Simulation summary

Q: What does rev-vdW-DF2//r²SCAN+rVV10 give for the etch step (*Ge)2(*GeH)Ge(OH) + HF(g) → (*Ge)(*GeH)GeF(OH) + *GeH (HF breaking the Ge-Ge back bond) on slab of Ge(100)-(2×1) with one OH and one H bonded to every dimer, OH lining one side of the row and H the other (at the Ge initially bonded to O at 1.80 Å and to Ge at 2.44, 2.45 and 2.52 Å, breaking its 2.44 Å bond, 1.28 nm² cell) (remark: r2SCAN+rVV10 missed its lab check on barriers)?
A: The activation barrier (from the adsorbed state) is 1.74 eV, the transition-state energy (relative to the separated reactants) is 0.95 eV and the reverse barrier is 0.99 eV.